Task: estimate the DFT-LDA result for Ga₂TeS (space group R3m, rhombohedral).
Answer: direction-averaged hole mass mh (harmonic mean) 0.387 m0

Q: What does r2SCAN+D3(BJ) give for LuBrI2 (space group P21/m) (remark: doubtful)?
A: The direction-averaged hole mass mh (harmonic mean) is 0.591 m0.

Q: What does DFT-LDA give for Cs₂CaH₂F₂ (space group I4/mmm, tetragonal)?
A: The direction-averaged hole mass mh (harmonic mean) is 1.140 m0.

Q: What does hybrid DFT (HSE06) give for Ca₃PtO₄ (space group I4/mmm, tetragonal) (remark: doubtful)?
A: The direction-averaged hole mass mh (harmonic mean) is 1.817 m0.

Q: What does rev-vdW-DF2 give for K₂ThPbSeS₃ (space group Pm, monoclinic)?
A: The direction-averaged hole mass mh (harmonic mean) is 0.657 m0.

Task: estimate the r2SCAN+D3(BJ)-ATM result for Ag3ScCl6 (space group R-3) (remark: doubtful).
Answer: direction-averaged hole mass mh (harmonic mean) 1.136 m0

Q: What does hybrid DFT (HSE06) give for K₂MgGeS₄ (space group I4̄2m, tetragonal) (remark: doubtful)?
A: The direction-averaged hole mass mh (harmonic mean) is 0.998 m0.

Q: What does r2SCAN+SOC give for Ag₂RbPS₄ (space group I4̄2m, tetragonal)?
A: The direction-averaged hole mass mh (harmonic mean) is 0.616 m0.

Task: estimate the r2SCAN+D3(BJ) result for TiGeN2O (space group Cc).
Answer: direction-averaged hole mass mh (harmonic mean) 1.931 m0

Task: estimate the r2SCAN+D3(BJ)-ATM result for ScInO₃ (space group Pmn2₁, orthorhombic) (remark: doubtful).
Answer: direction-averaged hole mass mh (harmonic mean) 1.911 m0

Task: estimate the DFT (r2SCAN) result for Ba₄Mg₂BiAsSb₂ (space group Pm, monoclinic).
Answer: direction-averaged hole mass mh (harmonic mean) 0.834 m0

Q: What does DFT (r2SCAN) give for SrZnSO₅ (space group C2/c, monoclinic)?
A: The direction-averaged hole mass mh (harmonic mean) is 2.215 m0.